{"formula": "cubic ZnSe(111)A deposited on rhombohedral Sr2NI(0001)", "xc": "r²SCAN+rVV10", "work of separation W_sep [J/m²]": 0.796, "shortest interfacial contact distance [Å]": 2.60, "interface dipole barrier [eV]": -1.07}
{"formula": "bcc W(110) deposited on orthorhombic CrB(010)", "xc": "r²SCAN+rVV10", "work of separation W_sep [J/m²]": 6.01, "shortest interfacial contact distance [Å]": 2.10, "work function of the film minus that of the substrate [eV]": 0.0147}
{"formula": "Fm-3m Co2MnSn(111) on Fm-3m La(111)", "xc": "r²SCAN+rVV10", "work of separation W_sep [J/m²]": 3.71, "shortest interfacial contact distance [Å]": 2.30, "work function of the film minus that of the substrate [eV]": 0.712}
{"formula": "matlockite-type PbBrF(001) deposited on hexagonal MoSe2(0001)", "xc": "r²SCAN+rVV10", "work of separation W_sep [J/m²]": 0.246, "shortest interfacial contact distance [Å]": 3.65, "interface dipole barrier [eV]": -0.00934}
{"formula": "zinc-blende BeTe(111)B deposited on chalcopyrite CaGeN2(110), coincidence cell 2", "xc": "r²SCAN+rVV10", "work of separation W_sep [J/m²]": 1.33, "shortest interfacial contact distance [Å]": 1.55, "interface dipole barrier [eV]": 1.92}
{"formula": "α-Li3N(10-10) deposited on rhombohedral NaInSe2(01-12)", "xc": "r²SCAN+rVV10", "work of separation W_sep [J/m²]": 0.459, "shortest interfacial contact distance [Å]": 2.63, "interface dipole barrier [eV]": -1.92}
{"formula": "fcc Cu(100) deposited on hexagonal SrP(10-10)", "xc": "r²SCAN+rVV10", "remark": "this method failed a lab check: work of separation", "work of separation W_sep [J/m²]": 1.82}
{"formula": "orthorhombic AlInN2(100) [wurtzite (11-20)] deposited on cubic GaAs(110)", "xc": "r²SCAN+rVV10", "work of separation W_sep [J/m²]": 1.33, "shortest interfacial contact distance [Å]": 1.93, "interface dipole barrier [eV]": -0.731}
{"formula": "fcc Ag(111) deposited on rhombohedral NaYS2(0001), coincidence cell 2", "xc": "r²SCAN+rVV10", "remark": "this method failed a lab check: work of separation", "work of separation W_sep [J/m²]": 0.418}
{"formula": "P63/mmc Zr2InN(0001) on P21/c La2Si2O7(011)", "xc": "r²SCAN+rVV10", "remark": "this method failed a lab check: work of separation", "work of separation W_sep [J/m²]": 0.925}
{"formula": "cubic ZnS(100) deposited on orthorhombic Y3TaO7(010), coincidence cell 2", "xc": "r²SCAN+rVV10", "work of separation W_sep [J/m²]": 1.14, "shortest interfacial contact distance [Å]": 2.06, "interface dipole barrier [eV]": 1.79}
{"formula": "L12 CuAu3(100) deposited on fcc Cu(100), coincidence cell 3", "xc": "r²SCAN+rVV10", "work of separation W_sep [J/m²]": 3.19, "shortest interfacial contact distance [Å]": 2.43, "work function of the film minus that of the substrate [eV]": 0.343}
{"formula": "tetragonal V3B2(110) deposited on fcc Cu(110)", "xc": "r²SCAN+rVV10", "work of separation W_sep [J/m²]": 4.30, "shortest interfacial contact distance [Å]": 2.04, "work function of the film minus that of the substrate [eV]": -0.550}
{"formula": "α-CdP2(010) deposited on rhombohedral Al2O3(01-12), coincidence cell 2", "xc": "r²SCAN+rVV10", "work of separation W_sep [J/m²]": 0.591, "shortest interfacial contact distance [Å]": 2.39, "interface dipole barrier [eV]": -0.0877}
{"formula": "β-Ta2N(10-10) deposited on hexagonal Ru(10-11), coincidence cell 3", "xc": "r²SCAN+rVV10", "work of separation W_sep [J/m²]": 4.84, "shortest interfacial contact distance [Å]": 2.24, "work function of the film minus that of the substrate [eV]": -0.807}
{"formula": "cubic BaSnO3(110) deposited on monoclinic ZnWO4(110)", "xc": "r²SCAN+rVV10", "work of separation W_sep [J/m²]": 1.55, "shortest interfacial contact distance [Å]": 1.81, "interface dipole barrier [eV]": -0.689}
{"formula": "cubic PbS(110) deposited on cubic BaZrO3(110), coincidence cell 2", "xc": "r²SCAN+rVV10", "work of separation W_sep [J/m²]": 1.11, "shortest interfacial contact distance [Å]": 2.24, "interface dipole barrier [eV]": -0.184}
{"formula": "hexagonal MnTe(0001) deposited on rhombohedral Ga2O3(0001)", "xc": "r²SCAN+rVV10", "work of separation W_sep [J/m²]": 0.317, "shortest interfacial contact distance [Å]": 2.90, "interface dipole barrier [eV]": -1.43}
{"formula": "monoclinic HfTe3(001) deposited on cubic TiC(100)", "xc": "r²SCAN+rVV10", "work of separation W_sep [J/m²]": 0.568, "shortest interfacial contact distance [Å]": 3.06, "work function of the film minus that of the substrate [eV]": 0.256}
{"formula": "orthorhombic Ca2Sn(001) deposited on pyroxene-type BiGaO3(001), coincidence cell 2", "xc": "r²SCAN+rVV10", "work of separation W_sep [J/m²]": 1.43, "shortest interfacial contact distance [Å]": 2.19, "interface dipole barrier [eV]": -1.40}
{"formula": "orthorhombic ZrGeTe4(010) deposited on stannite Ag2ZnSnS4(001)", "xc": "r²SCAN+rVV10", "work of separation W_sep [J/m²]": 0.310, "shortest interfacial contact distance [Å]": 2.87, "interface dipole barrier [eV]": -0.333}
{"formula": "marcasite-type NiSb2(010) deposited on A15 Nb3Au(100)", "xc": "r²SCAN+rVV10", "work of separation W_sep [J/m²]": 2.89, "shortest interfacial contact distance [Å]": 2.51, "work function of the film minus that of the substrate [eV]": 0.810}
{"formula": "I222 Ag2BaSnS4(001) on C2/c BiVO4(11-1)", "xc": "r²SCAN+rVV10", "work of separation W_sep [J/m²]": 0.372, "shortest interfacial contact distance [Å]": 2.46, "interface dipole barrier [eV]": 0.558}
{"formula": "cubic KCl(110) deposited on wurtzite-derived Mg2PN3(100)", "xc": "r²SCAN+rVV10", "work of separation W_sep [J/m²]": 0.535, "shortest interfacial contact distance [Å]": 2.54, "interface dipole barrier [eV]": -0.713}